Computed values

At the harmonic transition-state theory on optB88-vdW//rev-vdW-DF2 level, the reaction Mo(PhEt)2* → Mo(PhEt)* + PhEt* on Mo(110) precovered with 4.6 O per nm² (1.75 nm² cell, PhEt: ethylbenzene) (remark: the same calculation in rev-vdW-DF2 missed its lab check on clean surfaces' barriers; the path may rise further; any barrier to entering the layer is left out; only an estimate, as no saddle converged; may be too fast, as any rise to the separated fragments isn't counted) shows a log₁₀ of the reaction probability per gas-surface collision at 300 °C, without blocking by the layer of 0.0.
At the harmonic transition-state theory on rev-vdW-DF2 level, the reaction Ru(Me-amd)2(CO)2* → Ru(CH3NC(CH3)NCH2)(Me-amd)(CO)2* + H* on Ru(10-15) precovered with 5.9 Si per nm² (1.69 nm² cell, Me-amd: N,N'-dimethylacetamidinate) (remark: this method missed its lab check on clean surfaces' barriers; may be too fast, as any rise to the separated fragments isn't counted) shows a log10 of the reactive sticking probability at 300 °C of 0.0.
According to harmonic transition-state theory on optB88-vdW//rev-vdW-DF2, the reaction Rh(EtCp)(cod)* → Rh(EtCp)* + cod* on Rh(211) precovered with 1.1 (EtCp) per nm² (1.78 nm² cell, cod: 1,5-cyclooctadiene) (remark: the same calculation in rev-vdW-DF2 missed its lab check on clean surfaces' barriers; DFT didn't follow the whole path; may be too fast, as any rise to the separated fragments isn't counted) has a log₁₀ of the reaction probability per gas-surface collision at 300 °C, without blocking by the layer of 0.0.
At the harmonic transition-state theory on optB88-vdW//rev-vdW-DF2 level, the dissociation of adsorbed Ir(CH2CHCH2)(CO)3 into adsorbed Ir(CH2CHCH)(CO)3 and H on H-precovered Ir(211) (5.5 H atoms per nm²) (surface cell area 1.82 nm²) (remark: the same calculation in rev-vdW-DF2 missed its lab check on clean surfaces' barriers; may be too fast, as any rise to the separated fragments isn't counted) shows a log₁₀ of the reaction probability per gas-surface collision at 300 °C, without blocking by the layer of 0.0.